Mn in the symmetric tilt Σ3(112)/[1$\bar{1}$0] GB of fcc Rh, one Rh atom replaced by solute per 0.71 nm² of GB, 0.5 Å from the boundary plane | r2SCAN (remark: this method missed its lab check) | solute binding energy relative to a substitutional site in bulk Rh, negative if bound 0.03 eV
P at the coincidence interface of Rh(111) with N-terminated TiN(111), one solute atom per 1.00 nm², matched at 16:13 surface cells, rotated by 13.9°, TiN strained by -0.4% and -0.4% | r2SCAN (remark: not checked against measurements; an idealized interface, with no sites tried inside the TiN) | solute segregation energy to the lowest-energy site from a substitutional site in bulk Rh (negative if bound) -1.02 eV